{"formula": "atokite (Pd3Sn)", "case": "Hf_Pd, 1 in 24", "xc": "SOGGA", "theoretical gap between filled and empty levels [eV]": 0.000}
{"formula": "monoclinic MgV2P2O10", "sg": "C2/m", "case": "neutral Va_O (site 1 of 4), 30-atom cell", "xc": "r²SCAN0", "theoretical gap between filled and empty levels [eV]": 1.429, "net spin moment of the cell [μB]": 6, "largest spin moment on one atom [μB]": 2.640}
{"formula": "Ruddlesden-Popper Ba2SnO4", "sg": "I4/mmm", "case": "Au_Sn, 1 in 5", "xc": "DFT-HSE06", "theoretical gap between filled and empty levels [eV]": 1.444, "net spin moment of the cell [μB]": 1, "largest spin moment on one atom [μB]": 0.421}
{"formula": "Mg3V2O8", "sg": "Cmce", "case": "Ir substituting for V, 1 in 4", "xc": "DFT (LDA)", "theoretical gap between filled and empty levels [eV]": 0.934}
{"formula": "cubic ordered Sn0.5Ge2Si0.5N4", "sg": "F-43m", "case": "neutral Vac_N (next to 3 Ge and 1 Si), 28-atom cell", "xc": "DFT-PBEsol", "theoretical gap between filled and empty levels [eV]": 0.000}
{"formula": "NbAs", "sg": "I41md", "xc": "DFT-HSE06", "theoretical gap between filled and empty levels [eV]": 0.045}
{"formula": "tetragonal ordered Sc0.625Al0.375N", "sg": "P4mm", "case": "neutral Vac_Al (site 2 of 2), 32-atom cell", "xc": "DD-RSH-CAM", "remark": "doubtful: the moment doesn't fit the electron count, so bands are partly filled on this k-mesh", "theoretical gap between filled and empty levels [eV]": 0.000, "net spin moment of the cell [μB]": 2.498, "largest spin moment on one atom [μB]": 0.576}
{"formula": "tetragonal Sc2VO5", "sg": "I-4", "case": "Al_V (4-fold site), 1 in 5", "xc": "HSE12", "theoretical gap between filled and empty levels [eV]": 0.355, "net spin moment of the cell [μB]": 3, "largest spin moment on one atom [μB]": 0.655}
{"formula": "wurtzite-derived Mg2PN3", "case": "Cd_P, 12.5% Cd", "xc": "DD-r²SCANH", "remark": "doubtful: the k-mesh, or the interpolation on it, may be too coarse", "theoretical gap between filled and empty levels [eV]": 0.963}
{"formula": "cubic RuCuAl", "sg": "F-43m", "xc": "DFT-HSE06", "theoretical gap between filled and empty levels [eV]": 0.184, "theoretical widest gap near the Fermi level [eV]": 0.211}
{"formula": "Ga6NP5", "sg": "P3m1", "case": "neutral Ga vacancy (site 3 of 6), 48-atom cell", "xc": "DFT-r2SCAN", "remark": "doubtful: the moment doesn't fit the electron count, so bands are partly filled on this k-mesh", "theoretical gap between filled and empty levels [eV]": 0.000}
{"formula": "SrCaCu2F8", "sg": "I-4", "xc": "DFT-HSE06", "theoretical gap between filled and empty levels [eV]": 4.958, "largest spin moment on one atom [μB]": 0.841}
{"formula": "tetragonal Al2SSe2", "sg": "I4_1md", "case": "Sb_S, 1 in 6", "xc": "DD-PBE0", "theoretical gap between filled and empty levels [eV]": 2.081, "net spin moment of the cell [μB]": 1, "largest spin moment on one atom [μB]": 0.518}
{"formula": "AsNbO4", "sg": "Pc", "case": "Cl substituting for O (site 3 of 4), 1 in 16", "xc": "DFT-r2SCAN", "theoretical gap between filled and empty levels [eV]": 0.641}
{"formula": "HfZrVS6", "case": "In_V in a sheet, 1 in 4", "xc": "DFT-PBEsol", "theoretical gap between filled and empty levels [eV]": 0.000}
{"formula": "cubic AgBC4N4", "sg": "P-43m", "case": "Cl_C, 6.25% Cl", "xc": "r²SCAN+D4", "theoretical gap between filled and empty levels [eV]": 1.163}